{"formula": "LaPtGa2", "sg": "Cmcm", "case": "(100) surface, 8.7 Å film", "xc": "optB88-vdW", "density of states within about 0.2 eV of the Fermi level [states/eV per atom]": 0.699}
{"formula": "PdGeBi", "sg": "C2/m", "case": "(100)-oriented surface, 17.5 Å film", "xc": "hybrid DFT (HSE06)", "density of states within about 0.2 eV of the Fermi level [states/eV per atom]": 0.316}